First-principles data

harmonic transition-state theory on rev-vdW-DF2 run on the reaction Me-amd* + CH3CH2OH* → HMe-amd* + CH3CH2O* on Ni(111), HMe-amd: N,N'-dimethylacetamidine, Me-amd: N,N'-dimethylacetamidinate (remark: this method missed its lab check on barriers) finished: log10 k_fwd (s⁻¹ per site, unit coverages) at 200 °C = 10.4, log10 k_fwd (s⁻¹ per site, unit coverages) at 300 °C = 10.5, log10 k_fwd (s⁻¹ per site, unit coverages) at 400 °C = 10.5, log10 of the reverse reaction rate per site in s⁻¹ at unit coverages and 300 °C = 9.8
transition-state theory on HSE06-D3(BJ)//r²SCAN+rVV10 run on amorphous TiO2 surface bearing 4.1 OH groups per nm², reaction O-H* + Ru(EtCp)2 → O-Ru(EtCp)* + EtCpH (Ru(EtCp)2 = bis(ethylcyclopentadienyl)ruthenium) at a full inhibitor layer of trimethoxy(propyl)silane (bound by Si(nPr)(OMe)3 + H* → SiC5H13O2* + CH4O; 2.0 per nm²), less one molecule per cell,, 1.46 nm² supercell, gas pressure 10 Pa (remark: not checked against measurements; one patch of a glass that a learned potential made; with estimated vibrations) finished: Arrhenius activation energy at 250 °C, relative to the adsorbed state = 1.91 eV, base-10 logarithm of the unimolecular rate constant from the adsorbed state in s⁻¹ at 250 °C = -5.3, log10 of the rate constant of the reverse reaction in s⁻¹ at 250 °C = 5.8, E_a,des of the gaseous product at 250 °C (Arrhenius) = 1.59 eV, log10[k_des(product) (s⁻¹)] at 250 °C = 3.0, log10 of the site-normalized forward reaction rate in s⁻¹ at 250 °C, treating the reaction as irreversible = -10.0
HSE06 on r²SCAN geometries run on silicon in Fd-3m, S_i at the 90° Shockley partial, Burgers vector 1/6⟨112⟩, line along ⟨110⟩, glide plane (111), core structure: glide set, with the double-period reconstruction, one defect per 15.4 Å of line (remark: the same calculation in r2SCAN missed its lab check) finished: segregation energy to the dislocation for charge state 0, sign chosen so that positive means attraction = 1.87 eV
ωB97M-V/SMD//B3LYP-D4 run on intermediate in the aqueous oxidation of the Si-H bond of Si(SiH3)(NH2)(OH)-H (a cluster model of silicon with nitrogen) by peracetic acid, 3 further explicit waters, etchant at 1 mol/L, multistep oxidation; at this point: adduct finished: Wiberg bond order between the central Si and the leaving H = 0.84, charge of the central Si in Knizia's intrinsic atomic orbital scheme = 1.14 e, intrinsic atomic orbital (IAO) charge of the departing hydrogen = -0.20 e
hybrid DFT (HSE06) run on Si on C's site near the interface of SiO2 on the polar faces of 4H-SiC, 1.1 Å into the 4H-SiC from interface 1, the Si face, (0001), of 4H-SiC against SiO2, at a site bonded to 4 Si (remark: one site in one model; shallow levels aren't counted) finished: stable charge state at the VBM of 4H-SiC = 1 e, lowest-formation-energy charge state at the 4H-SiC conduction band minimum = 0.00 e
r²SCAN+rVV10 run on slab model of the orthorhombic Pca21 ZrO2 (100) surface (free-standing, 6 cation layers), polar c direction, ε_∥ = +1.5% (biaxial), both faces bare (remark: not checked against measurements; it may have no barrier to the lower form; only metastable) finished: mean interplanar spacing of cation planes 1 and 2 over both film surfaces, indexed from each surface inwards = 2.641 Å, mean interplanar spacing of cation planes 2 and 3 over both film surfaces, indexed from each surface inwards = 2.634 Å, mean interplanar spacing of cation planes 3 and 4 over both film surfaces, indexed from each surface inwards = 2.628 Å
r²SCAN + transition-state theory run on hydrogen interstitial defect in a-In-Zn-O, In/Zn = 2/1, realization no. 5 of the 168-atom cell (remark: a learned potential made the glass; not checked against measurements) finished: ratio of proton to deuteron diffusion coefficients at 100 °C = 1.6, ratio of proton to deuteron diffusion coefficients at 200 °C = 1.6, ratio of proton to deuteron diffusion coefficients at 300 °C = 1.5, ratio of proton to deuteron diffusion coefficients at 400 °C = 1.4
B2GP-PLYP-D3(BJ)//ωB97X-D3(BJ) run on gaseous SiMe3I, name: iodotrimethylsilane (remark: not checked against measurements) finished: vertical ionization energy = 9.13 eV, adiabatic ionization energy = 8.79 eV
scalar-relativistic ωB97M-V run on an isolated pair of neutral Zn and Ag atoms, lowest electronic state found, relative to the separate atoms (remark: not checked against measurements) finished: interatomic potential at 1.3 Å = 40.81 eV, interatomic potential at 1.4 Å = 25.88 eV, interatomic potential at 1.5 Å = 16.38 eV, interatomic potential at 1.6 Å = 10.28 eV, interatomic potential at 1.8 Å = 3.807 eV, interatomic potential at 2 Å = 1.115 eV
r²SCAN+rVV10//rev-vdW-DF2 run on adsorbed CH3CCC(CH3)O on Al/Ni-terminated NiAl(110) (remark: the same calculation in rev-vdW-DF2 missed its lab check on binding energies) finished: Gibbs adsorption energy within the harmonic approximation at 200 °C and 10 Pa = -1.46 eV, Gibbs adsorption energy within the harmonic approximation at 300 °C and 10 Pa = -1.14 eV, Gibbs adsorption energy within the harmonic approximation at 400 °C and 10 Pa = -0.83 eV
rev-vdW-DF2 run on SiSiSi(a) → Si2(a) + Si(a) on the Ru(0001) facet (remark: not checked against measurements; an adsorbate's atoms are at most weakly bonded to each other) finished: ΔE of reaction with adsorbates at infinite separation = -0.05 eV
scalar-relativistic ωB97M-V run on neutral Fe atom interacting with a neutral Ir atom in vacuum, lowest-energy electronic solution found, vs. two non-interacting atoms (remark: not checked against measurements) finished: interatomic potential at 0.3 Å = 10919.2 eV, interatomic potential at 0.35 Å = 7222.0 eV, interatomic potential at 0.4 Å = 4883.4 eV, interatomic potential at 0.45 Å = 3412.7 eV, interatomic potential at 0.5 Å = 2451.8 eV, interatomic potential at 0.6 Å = 1322.0 eV
ωB97X-D3(BJ) run on gaseous InH(NH2)⁻, singlet, anion of: amidohydridoindium (remark: a structure keeps a stray imaginary mode) finished: zero-point energy = 0.740 eV, maximum harmonic vibrational wavenumber = 3649 cm^-1
r²SCAN+rVV10//rev-vdW-DF2 run on the reaction SiCl2I* → SiCl2* + I* on Si-terminated IrSi(011) (axes b < a < c) (remark: not checked against measurements) finished: ΔE of reaction with adsorbates at infinite separation = -0.74 eV
r²SCAN-D4//PBE0-D3(BJ) run on gas-phase reaction CoCl2(NH3) → CoCl2 + NH3 (remark: this method missed its lab check) finished: BDE at 298 K = 104.1 kJ mol⁻¹
transition-state theory on rev-vdW-DF2//r²SCAN+rVV10 run on bare Mo(110), reaction MoOF4 → MoOF3* + F* at a full inhibitor layer of bis(dimethylamino)dimethylsilane (bound by SiMe2(NMe2)2 → SiC6H17N2* + ½ H2; 2.0 per nm²), 1.54 nm² cell, gas at 10 Pa (remark: not checked against measurements; its electronic state is in doubt; the inhibitors move aside, over an unknown barrier; with estimated vibrations) finished: Arrhenius activation energy at 400 °C, relative to the adsorbed state = 0.32 eV, base-10 logarithm of the unimolecular rate constant from the adsorbed state in s⁻¹ at 400 °C = 10.9, log10 of the rate constant of the reverse reaction in s⁻¹ at 400 °C = 9.5, log10 of the site-normalized forward reaction rate in s⁻¹ at 400 °C, treating the reaction as irreversible = 4.2
hybrid DFT (HSE06) run on monoclinic (P21/c) ZrO2 with In on 12.5% of the cation sites and compensating vacancies on 3.12% of the O sites, stress-free, one quasi-random Zr28In4O62 cell (remark: not checked against measurements) finished: calculated band gap (counting any defect levels) = 5.14 eV
optB86b-vdW run on an antiparallel bilayer of ZrSe2 sliding from AbC AcB to AbC BaC stacking, at -2% biaxial strain, sites lettered from the bottom, anions in capitals (remark: not checked against measurements; rough, as the gap is nearly or fully closed) finished: electrostatic potential step change (top − bottom, in vacuum) = -172.3 mV, switchable out-of-plane polarization P_2D (half the absolute change in dipole per area) = 0.763 pC/m
DFT (r2SCAN) run on zirconium carbide(211) slab in Fm-3m, 15.4 Å slab, relaxed in the 1×1 cell, a cut that shares one atomic plane's atoms between the two sides, with C outermost on one side and Zr on the other, on the side cut with C outermost, for the C atom 0.44 Å below the outermost atom (remark: may depend on the slab's thickness; a molecule has left the face, so the crystal has begun to decompose; r2SCAN probably overstates the clean faces' magnetism) finished: z − z_bulk (z along the outward surface normal) = 0.14 Å, lateral displacement relative to the bulk-terminated position = 0.39 Å, Bader charge = -0.88 e, minimum C-C distance = 1.283 Å, magnetic moment on the atom = 0.00 Bohr magnetons
DFT (r2SCAN) run on amorphous In-Ga-Zn oxide (In:Ga:Zn = 1:1:4), Zn atom (bonded to 4 O at 1.89 to 2.03 Å), defect-free, quenched sample 4 (remark: such values missed their lab check; a learned potential made the glass; the sign means little, as η is near 1) finished: ⁶⁷Zn NQCC (C_Q) = -21.4 MHz, asymmetry parameter η of the electric field gradient tensor = 0.90
transition-state theory on r²SCAN-D4//ωB97M-V with Lindemann falloff run on gas-phase reaction Al(Me-amd)(CH3)2 → AlH(CH3)2 + CH3NC(CH3)NCH2, Me-amd: N,N'-dimethylacetamidinate (remark: the same calculation in ωB97M-V missed its lab check on main-group rates; the saddle lies below the separated products; a bond opens before this saddle, over an unknown barrier) finished: log10 of the upper-bound rate coefficient in s⁻¹ (300 °C, 100 Pa N2 buffer gas) = -10.1
DFT (r2SCAN) run on melt-quenched amorphous InGaZnO4 (quench rate 270 K/ps), O atom (neighbours Ga at 1.78 Å (which has 4 O), Zn at 1.89 Å (4 O), Zn at 1.96 Å (6 O); 3.32 Å from the defect) at an O vacancy (charge +2; the missing O was bonded to 1 Ga and 2 Zn; nearest metals Ga at 2.0 Å, Ga at 3.0 Å, Zn at 3.0 Å, Zn at 3.0 Å and Ga at 3.1 Å) (remark: such values missed their lab check; a learned potential made the glass; includes a lasting rearrangement of the glass) finished: ¹⁷O quadrupolar coupling constant C_Q = 5.66 MHz, asymmetry parameter η of the electric field gradient tensor = 0.24
DFT (r2SCAN) run on interstitial N at the coincidence interface of Al-terminated θ-CuAl2(001) with Ti(0001), one solute atom per 1.08 nm², with Ti strained 0.1% and -3.6% to fit a 3:15 surface-cell match at 15° rotation (remark: this method missed its lab check; an idealized interface, with no sites tried inside the Ti; the partner has distorted; the host has moments that may be an artifact; the interface was relaxed in a higher electronic state; may not be fully relaxed; the conductor would break within itself first) finished: change in Griffith work of interfacial separation per solute atom (Rice-Wang, negative if embrittling), solute on the titanium fracture surface = -0.38 eV, change in ideal work of separation per area, solute remaining on the Ti surface = -0.06 J/m2
DFT (PBEsol) run on HfO2 in the antipolar orthorhombic phase, space group Pbca (No. 61), coherent with the (011) plane of the polar phase at +3% biaxial strain, in its own most stable orientation (remark: not checked against measurements) finished: pseudocubic short-axis length = 4.999 Å, second-longest pseudocubic lattice parameter = 5.074 Å, largest pseudocubic lattice parameter = 5.385 Å
harmonic transition-state theory on rev-vdW-DF2 run on the reaction SiCl3F* → SiCl2F* + Cl* on Si-terminated Mo3Si(110) (remark: this method missed its lab check on barriers; DFT didn't follow the whole path) finished: log10 k_fwd (s⁻¹) at 200 °C = 9.8, log10 k_fwd (s⁻¹) at 300 °C = 10.2, log10 k_fwd (s⁻¹) at 400 °C = 10.4, log10 of the reverse reaction rate per site in s⁻¹ at unit coverages and 300 °C = 0.7, base-10 logarithm of the reactive sticking coefficient at 300 °C = -2.7
r²SCAN+rVV10//rev-vdW-DF2 run on the reaction Pt(CH2)(CH3)* → Pt(CH3)* + CH2* on Si-terminated PtSi(011) (axes b < a < c) (remark: this method puts whole depositions too far uphill) finished: ΔE of reaction with adsorbates at infinite separation = 0.00 eV
rev-vdW-DF2//r²SCAN+rVV10 run on bare Si0.5Ge0.5(001)-2×1 surface, reaction BH3(g) → BH2* + H* (dissociative adsorption) at the two atoms of one dimer (bare Si and bare Si), 2.46 nm² simulation cell (remark: not checked against measurements; one random arrangement of the alloy) finished: adsorption energy before reaction, E(adsorbed) − E(separated) = -1.89 eV, E(product) − E(separated reactants) = -1.83 eV
hybrid DFT (HSE06) run on missing O atom near the interface of amorphous SiO2 with amorphous InGaZnO4, d = 1.2 Å from interface 2 into a-InGaZnO4, local coordination 3 × In (remark: one site in one model) finished: net spin moment of the cell at charge -1 = 1 Bohr magnetons, minimum In–In distance across the vacancy (q = -1) = 2.87 Å, Hirshfeld spin population of the most spin-polarized atom, In, charge state -1 = 0.28 Bohr magnetons
r²SCAN+rVV10 run on wurtzite AlN with 4.17% Sr and 4.17% Si on the cation sublattice, cell and ions relaxed to zero stress, one Al44Sr2Si2N48 SQS cell, single ferroelectric domain (remark: not checked against measurements) finished: second-order elastic constant C11 = 372 GPa, second-order elastic constant C12 = 136 GPa, second-order elastic constant C13 = 108 GPa, second-order elastic constant C33 = 362 GPa, second-order elastic constant C44 = 111 GPa
hybrid DFT (HSE06) run on oxygen-vacancy–hydrogen complex near the interface of an amorphous Al2O3 film on amorphous InGaZnO4, in the amorphous InGaZnO4, 6.6 Å away from interface 2 (remark: one site in one model; the passivant doesn't stay bonded at the defect; this method missed its lab check) finished: isotropic HFCC (115In) of the atom with the largest spin population, charge state +2 = 3966.6 MHz
PBEsol (partly with r²SCAN force constants) + T-matrix run on α-alumina in R-3c, Hf replacing Al (HfAl), charge state +1 (remark: not checked against measurements; the defect's scattering is probably a little low; a weak resonance can come from the cell's size) finished: phonon frequency at the scattering resonance = 3.3 THz
HSE06 on r²SCAN geometries run on 3C-SiC:Sn (F-43m, 1.56% of Si sites, [Sn] = 7.6×10²⁰ cm⁻³), neutral dopants in a periodic supercell, undoped r2SCAN lattice parameters, without SOC (remark: not checked against measurements) finished: conduction-band velocity normalised to the undoped value, after correction for supercell folding, at the energy to which one electron per dopant would fill the band = 0.99, fraction of spectral weight remaining in the unfolded conduction band at the one-electron-per-dopant filling level = 99 %, Sn-derived fraction of the conduction band (CB) at the nominal Fermi level for one electron per impurity = 1.8 %, fraction of the conduction band on the replaced host atom prior to doping, at the filling level for one electron per dopant = 1.1 %